According to r²SCAN, Ba1 O6 Sr1 Zr2 (Cmcm, orthorhombic) has a lattice parameter a of 8.303 Å, a b of 8.366 Å, a lattice parameter c of 8.310 Å, a density ρ of 5.793 g cm⁻³ and a mean nearest-neighbour distance of 2.225 Å.
According to PBE+D3(BJ), Se2 V1 (R-3m, rhombohedral) (fixed TaSe2 cell) has a magnetic moment of 0.28 μ_B/atom.